r2SCAN predicts that Zn8Pt4Mg in I4/mmm has a color coordinate L* of 83, an a* coordinate in CIELAB color space of 2, a b* (CIELAB color) of 14 and a C* of 14.